Task: estimate the derived from AMSET without the carriers' screening of phonons (r²SCAN's bands fitted to HSE06's, with spin-orbit coupling), and from the phonons' Boltzmann equation (r²SCAN+rVV10) result for bismuth copper sulfide (BiCuS2) (Pnma).
Answer: peak n-type ZT at 600 K with the lattice thermal conductivity scaled from 300 K 0.6

Task: estimate the derived from AMSET without the carriers' screening of phonons (r²SCAN's bands fitted to HSE06's, with spin-orbit coupling), and from the phonons' Boltzmann equation (r²SCAN+rVV10) result for silver indium gallium selenide (Ag3InGa2Se6) (I-4).
Answer: peak n-type ZT at 600 K with the lattice thermal conductivity scaled from 300 K 0.69